Simulation summary

| compound | case | functional | remark | d_min(N–Ru), adsorbate N to surface Ru [Å] | N–H bond length in the adsorbate [Å] |
|---|---|---|---|---|---|
| NH2 on the TMM-covered Ru(10-15) surface (2.2 TMM nm⁻²) | 1.35 nm² cell, tmm: trimethylenemethane | rev-vdW-DF2 | the layer has a lower arrangement that the search missed; the search may have missed a lower arrangement of the layer | 2.10 | 1.02 |